First-principles data

| compound | symmetry | case | theory | result |
|---|---|---|---|---|
| tetragonal K1 La1 O6 Ti2 | P4/mmm, No. 123 | substitutional nitrogen impurity at the oxygen site (site 3 of 3), 1 in 24 | vdW-DF | calculated max. energy gap near EF 1.366 eV; calculated HOMO-LUMO energy gap ΔEHL 0.000 eV |
| VPt3S3Se5 | Cm | N substituting for S (site 1 of 3), 16.7% N | PBEsol+DMFT | long-time d-shell moment in the paramagnet (maximum over sites) 0.777 μB; max. d-shell μ_inst 1.936 μB |
| trigonal Ta1 Ti1 W1 | P3m1, No. 156 | substitutional molybdenum impurity at the tantalum site, 1 in 9 | PBEsol | density of states within about 0.4 eV of the Fermi energy 1.134 states/eV per atom |
| Rh4Ni | I4/m | (110) surface, 12.5 Å film | HSEsol | density of states within about 0.2 eV of the Fermi energy 1.022 states/eV per atom |
| orthorhombic Al3 As7 Ga1 In3 | Imm2, No. 44 | - | SCAN+rVV10 | calculated max. energy gap near EF 0.862 eV; calculated HOMO-LUMO energy gap ΔEHL 0.862 eV |
| Ca2PtAu | P21/m | - | SevenNet-l3i5 (machine-learned potential) | heat of formation -0.87 eV per atom |
| cubic NpP (neptunium monophosphide) | Pm-3m, No. 221 | - | MACE-MPA-0 (machine-learned potential) | isotropic aggregate VP 3.753 km s⁻¹; shear sound speed (polycrystalline) 1.533 km s⁻¹; elastic-constant Debye temperature TD 192.6 K |
| monoclinic C1 N7 Nb3 Ti5 | Cm, No. 8 | substitutional tungsten impurity at the titanium site (site 3 of 4), 1 in 10 | optB88-vdW | density of states within about 0.4 eV of the Fermi energy 0.390 states/eV per atom |
| Cs2OsO2F4 | C2/m | - | SevenNet-0 (machine-learned potential) | volume 19.9 Å³/atom |
| monoclinic Cl1 O2 Sb1 Sr1 | P2_1/m, No. 11 | - | HSE06 | minimum nearest-neighbour distance 1.940 Å |
| rhombohedral Mg3 O6 Ru1 | R-3, No. 148 | substitutional manganese impurity at the ruthenium site (site 2 of 2), 1 in 4 | r2SCAN | a-axis length 8.537 Å; lattice parameter c 10.04 Å; doped-site bond distance d_avg, averaged over the 6 nearest neighbours 1.894 Å; volume change per atom -1.163 % |
| tetragonal Se4 Sn1 Y5 | I4/m, No. 87 | (100)-oriented surface, 13.7 Å film | r2SCAN | specific surface energy 0.81 J/m2 |